Simulation summary

formula & case & method & remark & magnetic moment of the Co solute [μB] \\
\hline
Co at the (21-31) twin boundary in hcp Ru & substituting for Ru, 3.21 solute atoms per nm² & GGA-PBEsol & the functionals differ on the solute's moment & 0.00 \\